DFT results

CeCo3B2 (P6/mmm); r2SCAN; density: 8.53 g/cm^3; E_hull (compound itself excluded from the hull): -13 meV atom⁻¹; E_coh: 5.48 eV per atom; Fermi-level density of states: 0.42 per eV per atom
Nb3C (Pmmn), arsenic interstitial; r2SCAN; excess volume of the cell with one added As atom over the pristine cell: 22.3 Å^3; change in total magnetic moment of the cell on adding one As atom: 0.00 μB